Computed values

r²SCAN+rVV10 gives KTl2OsBr8 (P2/m) a magnetic moment of 0.00 Bohr magnetons per atom.
r²SCAN+U predicts that Ta3W(PO4)6 (R3) has a magnetic moment of 0.09 Bohr magnetons per atom.
DFT (r2SCAN) gives TaCrMn4 (F-43m) a magnetic moment of 0.00 Bohr magnetons per atom.
r²SCAN+U gives Ag5Mn2F12 (C2/m) a magnetic moment of 0.37 Bohr magnetons per atom.
DFT (r2SCAN) predicts that Eu(BH4)2 (Pbcn) has a magnetic moment of 0.64 Bohr magnetons per atom.
r²SCAN+rVV10 predicts that Cr2SnTe4 (Fd-3m) has a magnetic moment of 0.91 Bohr magnetons per atom.
r²SCAN+rVV10 predicts that NiMnTe4 (P2/m) has a magnetic moment of 0.57 Bohr magnetons per atom.
r²SCAN+U gives KSr2NpCl8 (P2/m) a magnetic moment of 0.33 Bohr magnetons per atom.
r²SCAN+U predicts that Rb4LiMn3F12 (Im-3m) has a magnetic moment of 0.00 Bohr magnetons per atom.
DFT (r2SCAN) predicts that BaLa2Mg (P4mm) has a magnetic moment of 0.21 Bohr magnetons per atom.
r²SCAN+U gives K2FeAlB2P4O16(OH)2 (P1) a magnetic moment of 0.00 Bohr magnetons per atom.
DFT (r2SCAN) gives ZrFeZn4 (F-43m) a magnetic moment of 0.00 Bohr magnetons per atom.
r²SCAN+rVV10 gives Na2LiPuI6 (R3) a magnetic moment of 0.50 Bohr magnetons per atom.
r²SCAN+U gives Mg3Mn5O4(BO3)4 (P1) a magnetic moment of 0.18 Bohr magnetons per atom.
r²SCAN+U+rVV10 predicts that KCrSn2Cl8 (P-1) has a magnetic moment of 0.25 Bohr magnetons per atom.
Measurements on ZrFe2 (Fd-3m) find a saturation moment per atom of 1.07 μB (C15). DFT (r2SCAN) gives C15 ZrFe2 a magnetic moment of 1.19 Bohr magnetons per atom.